[PBE] Ga2SbAs (Pmm2), neutral Ga interstitial, 24-atom cell: largest displacement of a host atom = 0.146 Å
[PBEsol] CoWP (Pnma), (010) surface, 3.8 Å film: density of states N(E) averaged over approximately EF ± 0.2 eV = 1.055 states/eV per atom
[PBE] TiSnSiO6 (P1) (remark: doubtful): hole effective mass (harmonic mean over directions) = 4.012 m₀
[PBE] Ta3CN2 (Amm2): density of states N(E) averaged over approximately EF ± 0.4 eV = 0.229 states/eV per atom
[PBEsol] alpha-Sn, (111) slab, 3.8 Å film, hydrogen-capped: electron affinity = 4.24 eV
[PBEsol] Sb2SeTe2, neutral Sb vacancy in a sheet, 35-atom cell (remark: doubtful): work function φ = 5.00 eV
[PW91] Mg2ZnSi3N6 (Cm), (010) surface, 4.6 Å film (remark: doubtful: it includes the strain energy of another functional's geometry): surface formation energy = 1.33 J/m^2
[PBEsol] tungsten cobalt boride (WCoB) (Pnma), (001) slab, 6.6 Å film: mean nearest-neighbor separation = 2.123 Å, height difference between the highest and lowest nuclei in the film = 5.235 Å, shortest interatomic distance = 2.003 Å